crystal & space group & theory & remark & result \\
\hline
Pd2Rh2Cu & Cmcm & HSE06 hybrid DFT & - & mean atomic volume 13.8 Å^3/atom \\
AuInS2 & Pna21 & MS2 & doubtful: it includes the strain energy of another functional's geometry & formation enthalpy -0.30 eV per atom \\
Sr2W3O8 & C2/m & DFT (PBEsol) & - & formation enthalpy -2.34 eV per atom \\
TiSn2S6 & P-31m & HSE06 hybrid DFT & - & computed direct gap Eg,dir 1.201 eV \\